| Compound | Space group | Functional | Remark | Result |
|---|---|---|---|---|
| Zn3SiGe2P6 | C2, no. 5 | r2SCAN | - | orientationally averaged effective hole mass (harmonic average) 0.233 mₑ; maximum phonon frequency at Γ (simulation cell) 472.1 1/cm; ZnGeP2–ZnSiP2 mixing energy (P-4m2 endmembers as reference) -0.524 meV atom⁻¹ |
| Ca2Sb2O7 | C2/m, no. 12 | PBEsol | - | orientationally averaged effective hole mass (harmonic average) 2.275 mₑ; GH 28.87 GPa; Young's modulus (Voigt–Reuss–Hill average) 77.85 GPa; VRH Poisson's ratio 0.348; longitudinal wave velocity of the polycrystalline aggregate 5.507 km s⁻¹ |
| SrAg2Te2 (strontium silver telluride) | P-3m1, no. 164 | r2SCAN | - | orientationally averaged effective hole mass (harmonic average) 0.266 mₑ |
| LaSbO4 | C2/c, no. 15 | LDA | doubtful | orientationally averaged effective hole mass (harmonic average) 2.285 mₑ |